Simulation summary

| Formula | Space group | Case | Method | Remark | Net moment [μB/atom] |
|---|---|---|---|---|---|
| CsK2Mn2F7 | #139 | - | PBE+U | - | 0.0 |
| Ta2CrN3 | P-62m | - | DFT (PBE) | - | 0.2 |
| Li2MnO2 | Immm | - | rSCAN | not the ground state; doubtful: the run may have ended in a false, metastable or unconverged electronic or spin state | 0.6 |
| NbWTiVO8 | #8 | - | DFT (PBE) | - | 0.1 |
| FeCo3PdNi3 | P-4m2 | - | DFT-LDA | - | 1.2 |
| TiCrTe2 | P-3m1 | - | DFT (PBE) | doubtful | 1.0 |
| LaBiFe2O6 | #155 | under 7.5 GPa | RPBE | - | 0.6 |
| ScCrWO6 | #150 | - | DFT (r2SCAN) | - | 0.3 |
| FeNbTe3 | P21/m | spins alternating (010) planes | r2SCAN+rVV10 | - | 0.0 |
| TaCoCu | #63 | - | DFT (PBE) | - | 0.2 |
| Na3Ag2NiO4 | #31 | - | DFT (r2SCAN) | - | 0.0 |
| Mn2Fe2Ta2O9 | #165 | - | PBE+U | - | 0.0 |